## monoclinic zirconium titanium niobium silicide ZrTi2NbSi8 (No. 6)
MS2 results
remark: doubtful: it includes the strain energy of another functional's geometry
formation enthalpy: -0.41 eV atom⁻¹